HSE06 at r²SCAN's lattice gives the carbon-silicon pair (CO–SiHf) in HfO2 (hafnia) [Pca2_1, orthorhombic] (charge +4, at a 4-fold site of O, C1 symmetry, local vibrational mode: the highest of 5, mainly a stretch of O-C) (remark: its lab check passed, but had no case like this) a harmonic vibrational wavenumber of 1498 cm⁻¹.

r²SCAN+rVV10 gives the band of the antisymmetric Si-H stretch of SiH2 bonded to two Si (one mode per cell) at the reacting site after the step Si2H6(g) → Si2H5* + H* (at the two atoms of one dimer (bare Si and bare Si)) on clean Si0.5Ge0.5(001) (2 × 1) (supercell cross-section 2.5 nm²) (remark: the product may have lower forms) an ω_harm of 2191 cm⁻¹, an anharmonic vibrational frequency in the Morse approximation of 2113 cm⁻¹ and a harmonic frequency with H replaced by D of 1579 cm⁻¹.

PBEsol at r²SCAN's lattice predicts that the boron-oxygen pair (BGa–ON) in wurtzite gallium(III) nitride (charge +1, Cs symmetry, local vibrational mode: the 3rd highest of 10, mostly of atoms other than the defect's B and O) has a harmonic vibrational wavenumber of 785 cm⁻¹.

rev-vdW-DF2 predicts that the band of the Ga-O stretch of OH bonded to Ga (the higher in wavenumber of 2 such; one mode per cell) at the reacting site before the step O-H* + HfCl4 → O-HfCl3* + HCl on a-InGaZnO4 (6.9 OH/nm²) (supercell cross-section 1.2 nm²) (remark: such values missed their lab check in r2SCAN+rVV10; one small patch, and a learned potential made the glass) has an ω_harm of 641 cm⁻¹.

DFT-PBEsol predicts that the band of the C-C stretch of CH3 bonded to C (mixed with the rock of CH3 bonded to C; the higher in wavenumber of 2 such; 2 modes per cell) at the reacting site after the step O-H* + Hf(NEtMe)4 → O-Hf(NEtMe)3* + HNEtMe on Si(100)-(2×1), with one OH and one H on each dimer, and every OH on the same side of the row (1.2 nm² cell) (remark: the product may have lower forms) has an intensity-weighted band centre (harmonic) of 1048 cm⁻¹.

rev-vdW-DF2 gives the band of the C-H stretch of CH bonded to two C and Mo (one mode per cell) at the reacting site after the step RuCp2 → Ru(C5H5)* + C5H5* on pristine Mo(110) (supercell cross-section 1.1 nm²) (remark: such values missed their lab check in r2SCAN+rVV10; the product may have lower forms) an ω_harm of 3108 cm⁻¹.

DFT-PBEsol predicts that the band of the O-H stretch of hydrogen-bonded OH bonded to Si (one mode per cell) at the reacting site after the step Zn-O-H* + Hf(NMe2)4 → Zn-O-Hf(NMe2)3* + HNMe2 (earlier: ZnMe2 binds at O-H and loses Me as CH4, then H2O replaces the grafted group's Me with OH, releasing CH4) on hydroxylated α-cristobalite SiO2(101) (single silanols, 4.9 OH/nm²) (supercell cross-section 1.6 nm²) (remark: such values missed their lab check in r2SCAN+rVV10; the product may have lower forms) has an ω_harm of 2504 cm⁻¹.

DFT-r2SCAN gives the phosphorus-yttrium pair (PGe–YGe) in quartz-type germania (charge 0, C1 symmetry, local vibrational mode: the 2nd highest of 9, mainly a stretch of O-P) (remark: its lab check passed, but had no case like this) a harmonic vibrational wavenumber of 1079 cm⁻¹ and a harmonic vibrational frequency with ¹⁸O substituted for ¹⁶O at an O site 1.54 Å from the defect P atom of 1043 cm⁻¹.

r²SCAN+rVV10 predicts that the band of the twist of NH2 bonded to two Si (mixed with the Mo-N stretch of N bonded to Mo and Si; one mode per cell) at the reacting site after the step N-MoF5* + NH3 → N-MoF4(NH2)* + HF (earlier: MoF6 binds at N-H and loses F as HF; one surface proton had also moved) on β-Si3N4(0001) surface terminated with 6.0 NH2 and 6.0 NH per nm² (supercell cross-section 1.5 nm²) (remark: such values missed their lab check in r2SCAN+rVV10; the product may have lower forms) has an ω_harm of 1131 cm⁻¹.

DFT-r2SCAN predicts that the nitrogen-hydrogen pair (N_O–H_i) in theta-aluminum oxide (charge 0, at a 3-fold site of O, Cs symmetry, local vibrational mode: the 2nd highest of 2, a bend or wag of H across its bond to N) (remark: may lie within the host's longitudinal optical band) has a harmonic vibrational wavenumber of 1012 cm⁻¹ and a harmonic frequency ω with nitrogen-15 substituted for the defect's nitrogen-14 atom of 1007 cm⁻¹.

r²SCAN+rVV10 gives the band of the antisymmetric Si-C stretch of CH3 bonded to Si (mixed with the rock of CH3 bonded to Si; 2 modes per cell) at the reacting site before the step Cl* + SiMe3* → SiMe3Cl (earlier: SiMe3Cl dissociates at its bond to Cl) on bare Ir(111) (1.0 nm² cell) (remark: such values missed their lab check in r2SCAN+rVV10) an intensity-weighted band centre (harmonic) of 670 cm⁻¹ and a harmonic frequency with H replaced by D of 529 cm⁻¹.

RPBE predicts that N on Se's site in 2H-WSe2 [P63/mmc] (2H polytype, at the measured lattice, charge -1, C3v symmetry, local vibrational mode: the highest of 3, 2-fold degenerate) has a harmonic vibrational wavenumber of 561 cm⁻¹.

HSE06 at r²SCAN's lattice gives the phosphorus-titanium pair (PSi–TiSi) in 4H-silicon carbide [P6_3mc, hexagonal] (4H polytype, charge 0, C1 symmetry, local vibrational mode: the only one, mostly of atoms other than the defect's P, in a phonon gap) (remark: its lab check passed, but had no case like this) a harmonic vibrational wavenumber of 673 cm⁻¹.

DFT-PBEsol gives the band of the symmetric W-O stretch of O bonded to C and two W (one mode per cell) at the reacting site after the step Ru(dmbd)(CO)3 → Ru(dmbd)(CO)2* + CO* (dmbd = 2,3-dimethylbutadiene) on pristine W(110) (supercell cross-section 1.1 nm²) (remark: such values missed their lab check in r2SCAN+rVV10; the product may have lower forms) an ω_harm of 420 cm⁻¹.

PBEsol at r²SCAN's lattice predicts that Si on Zr's site in monoclinic ZrO2 [P21/c] (charge -1, C1 symmetry, local vibrational mode: the 2nd highest of 2, mainly a stretch of O-Si) (remark: its lab check passed, but had no case like this; may lie within the host's longitudinal optical band) has a harmonic vibrational wavenumber of 796 cm⁻¹.

RPBE at r²SCAN's lattice predicts that the nitrogen-nitrogen pair (NO–NO) in bixbyite scandia (charge +1, C2 symmetry, local vibrational mode: the only one, mainly a stretch of N-N) (remark: its lab check passed, but had no case like this) has a harmonic vibrational wavenumber of 1103 cm⁻¹.